We ran HSE on Rb2LiOCl [P4/mmm] and found that its theoretical band gap is 3.3 eV.
We ran HSE06+D3(BJ) on SiSbH [R3m] and found that its theoretical band gap is 2.0 eV.
We ran B1WC on Al2B3N5 [Imm2] (+2% biaxial strain in the (001) plane) and found that its theoretical band gap is 4.3 eV.
When Zn8SO7 [P3m1] is calculated with HSE, the theoretical band gap is 2.2 eV.
When Ga3P2As [I-4m2] (-2% biaxial strain parallel to (001)) is calculated with v2-sregTM, the theoretical band gap is 1.3 eV.
We ran HSE on Pb2CdSnTe4 [P4mm] (-1.6% biaxial strain parallel to (110)) and found that its theoretical band gap is 0.0 eV.
We ran DFT-LDA on Ba2IrZnN [P4/mmm] (+2% strain applied along the [110] axis) and found that its theoretical band gap is 0.0 eV.
When Cu6Ga2N [Fm-3m] is calculated with DFT-LDA, the theoretical band gap is 0.0 eV.